DFT results

r2SCAN meta-GGA gives InGaB2N3Sb in Cm an average DOS within approximately ±0.2 eV of the Fermi level of 0.165 states/eV per atom.

HSE06 hybrid DFT gives Ag2CdSiSe4 in I-42m a heat of formation of -0.5 eV per atom.